Calculated properties

DFT-r2SCAN gives rubidium potassium sulfide (RbKS) in Pnma a formation energy of -1.26 eV atom⁻¹.
vdW-DF3-opt1 gives Pd2Cd5Cu in Cmmm a formation energy of -0.19 eV atom⁻¹.
optPBE-vdW predicts that GeSbSe3 in R-3 has a formation energy of -0.26 eV atom⁻¹.
PET-OMAD-S+D3(BJ) (machine-learned potential) gives ordered Sn₀.₂₅Si₀.₇₅STe in P1 a formation energy of -0.31 eV atom⁻¹.
optB88-vdW predicts that the Rh-Pt compound RhPt in Pm3̄m has a formation energy of 0.18 eV atom⁻¹.
r²SCAN+rVV10 gives 2H-NbSe2 in P63/mmc a formation energy of -0.99 eV atom⁻¹.
DFT-PBEsol predicts that Pb₂SnSe₂Te in P3m1 has a formation energy of -0.45 eV atom⁻¹.
rev-vdW-DF2 predicts that potassium thallium barium bromide (KTlBa₂Br₆) in R3 has a formation energy of -2.06 eV atom⁻¹.
MACE-MPA-0 (machine-learned potential) predicts that LaPt2Mg2 in P4/mmm has a formation energy of -0.86 eV atom⁻¹.
DFT (LDA) gives lutetium rhodium hydride (LuRhH₆) in R3̄m a formation energy of -0.51 eV atom⁻¹.
optB88-vdW predicts that indium silicide (In₂Si) in I4/mcm (remark: doubtful: it includes the strain energy of another functional's geometry) has a formation energy of 0.27 eV atom⁻¹.
PET-MAD-S 1.6 (machine-learned potential) gives Zr₃Se₅Te in P3m1 (remark: doubtful: it includes the strain energy of another functional's geometry) a formation energy of -1.49 eV atom⁻¹.